First-principles data

Task: estimate the hybrid DFT (HSE06) result for sodium incorporated on the silicon sublattice in zircon-type ZrSiO₄ (remark: this charge state isn't settled).
Answer: shortest Na–O bond length, q = 0 1.97 angstrom, off-centre displacement of the Na atom at charge 0 1.45 angstrom, shortest Na–O bond length, q = -3 1.96 angstrom and off-centre displacement of the Na atom at charge -3 0.01 angstrom